Computed values

Calculations on chalcopyrite silver aluminum diselenide with r²SCAN+D3(BJ) (remark: doubtful: it includes the strain energy of another functional's geometry) yield a relative energy vs. the P-4m2 polymorph of -36.79 meV atom⁻¹. With WC, we obtain for tetragonal MgZnSe2 (space group I-42d, tetragonal) (remark: doubtful: it includes the strain energy of another functional's geometry) a relative energy vs. the P-4m2 polymorph of -5.36 meV atom⁻¹. With sX-LDA, we obtain for rhombohedral GaAlP2 (space group R3m, rhombohedral) (remark: doubtful: it includes the strain energy of another functional's geometry) a relative energy vs. the P-4m2 polymorph of 0.45 meV atom⁻¹.